First-principles data

When Nb6PtSn [Pm-3, no. 200] is calculated with HSEsol, the computed energy band gap is 0.00 eV.
When BaIr2Sb2 [I4/mmm, no. 139] is calculated with r2SCAN, the DOS near E_F (about ±0.2 eV) is 0.514 states/eV per atom, the VRH shear modulus G is 35.80 GPa, the VRH Young's modulus is 92.64 GPa, the elastic stiffness coefficient c11 is 148.4 GPa, the elastic stiffness coefficient c12 is 59.72 GPa and the elastic stiffness coefficient c13 is 53.09 GPa.
When MgGa2SiSb4 [I-42m] is calculated with MGGAC, the computed energy band gap is 1.26 eV.
We ran PET-MAD-S 1.6 (machine-learned potential) on Cu3Rh [Pmm2, no. 25] and found that its heat of formation is 0.04 eV per atom.
We ran r2SCAN on Ga2SSe2 [Cc] and found that its m_e* is 0.21 mₑ.
We ran PBEsol on CdNi2Zr [P4/mmm, no. 123] and found that its compression modulus is 127 GPa.
We ran PBEsol on BeZnS2 [R3m] (+0.8% biaxial strain in the (0001) plane) and found that its energy difference ΔE with respect to the unstrained lattice is 0.915 meV per atom and its ⟨σ_∥⟩ (tension positive) is 1.386 GPa.
When hafnium ditelluride (HfTe2) [P63mc, no. 186] (in the unit cell of TiTe2) is calculated with LDA, the DOS near E_F (about ±0.2 eV) is 0.375 states/eV per atom.
When InNi5 [Cmmm, no. 65] is calculated with optB88-vdW, the volume per atom is 12.4 Å^3/atom.
We ran r2SCAN on CoGe4Ni [R-3m, no. 166] and found that its lattice parameter along the a axis is 3.979 angstrom, its c-axis length is 19.52 angstrom, its mass per unit volume is 7.598 g/cc, its ⟨d_NN⟩ is 2.421 angstrom, its distance from cobalt to the closest atom in its first coordination shell is 2.407 angstrom and its distance from cobalt to the furthest atom in its first coordination sphere is 2.427 angstrom.
We ran PBEsol on Y2Se3 [C2/c] (remark: without LO-TO splitting) and found that its highest optical phonon frequency at Γ is 228 cm⁻¹.
When Cs2O2S2W [C2/c, no. 15] is calculated with HSE06, the heat of formation is -1.67 eV per atom.
When SSeTe2Zn4 [I-42m, no. 121] is calculated with vdW-DF3-opt1, the reciprocal of the direction-averaged inverse hole effective mass is 0.201 mₑ.
We ran MS-PBEl on C2HfNbTa [Imm2, no. 44] (remark: doubtful: it includes the strain energy of another functional's geometry) and found that its heat of formation is -0.69 eV per atom.
When CuGa3Sc2 [P3m1, no. 156] is calculated with PBEsol, the computed energy band gap is 0.00 eV.
We ran PBEsol on PPd3Y [I4mm, no. 107] and found that its compression modulus is 152 GPa.